compound	space group	case	theory	remark	result
TiNbSnS6	P-31c	on the lattice of HfNbSnS6	r²SCAN+D3(BJ)	doubtful: the average over energy may be far from the value at the Fermi level itself, and can even change the other way	near-Fermi-level density of states (DOS, window half-width ≈ 0.4 eV) 0.238 states/eV per atom
silver zinc telluride (AgZnTe$_2$)	Amm2	-	HSE06	-	near-Fermi-level density of states (DOS, window half-width ≈ 0.4 eV) 0.454 states/eV per atom
intermetallic Ta$_4$TiV$_3$Fe$_4$	P2/m	-	vdW-DF2	-	near-Fermi-level density of states (DOS, window half-width ≈ 0.4 eV) 1.252 states/eV per atom
intermetallic TiNb$_{11}$	Cmmm	-3% [100] uniaxial strain, lateral dimensions fixed	PBEsol	-	near-Fermi-level density of states (DOS, window half-width ≈ 0.4 eV) 1.389 states/eV per atom
RhCo3Ni2Cu6	I4/mmm	-	mBEEF	-	near-Fermi-level density of states (DOS, window half-width ≈ 0.4 eV) 0.724 states/eV per atom; spin polarisation near the Fermi level -56.90 %; maximum site-projected spin moment 2.136 μB
cobalt nickel vanadium selenide (CoNiV$_4$Se$_8$)	P$\bar{1}$	pressurized to 5 GPa	optB88-vdW	-	near-Fermi-level density of states (DOS, window half-width ≈ 0.4 eV) 0.742 states/eV per atom
lanthanum tin oxide (La$_6$Sn$_3$O$_2$)	I4/mmm	-	PBEsol	-	near-Fermi-level density of states (DOS, window half-width ≈ 0.4 eV) 0.576 states/eV per atom
intermetallic Co$_2$Au$_{10}$InSn$_3$	Cm	ferromagnetically ordered	LDA	-	near-Fermi-level density of states (DOS, window half-width ≈ 0.4 eV) 0.643 states/eV per atom; spin polarisation near the Fermi level -36.44 %; maximum site-projected spin moment 1.027 μB